Calculated properties

* a-InGaZnO4, O atom (of those within 4 Å) whose 1s level changes most at an O vacancy (charge +2): r²SCAN with a full core hole (remark: such values missed their lab check; a learned potential made the glass; some sites include a lasting rearrangement of the glass) arithmetic mean of the oxygen K-edge onsets of the 3 sites whose bonding environment is 3 In (defined at 0.25 Mb, 1 eV spectral broadening, energy axis calibrated with the measured ZnO peak) 531.15 eV, mean E_onset at the O K edge (7 sites bonded to 1 In + 2 Ga, threshold 0.25 Mb, broadening 1 eV, calibrated to expt. ZnO peak) 532.21 eV, mean O K-edge absorption onset over the 8 sites bonded to 1 In, 1 Ga and 1 Zn (cross-section threshold 0.25 Mb, 1 eV broadening, calibrated to the measured ZnO peak) 531.67 eV